Computed values

LDA predicts that cubic Mn2GaGe (space group #225) has a magnetization M of 0.84 Bohr magnetons per atom.

PBEsol predicts that Lu2Ti2O7 (space group C2/m) has a Debye temperature from elastic wave velocities of 371.0 K.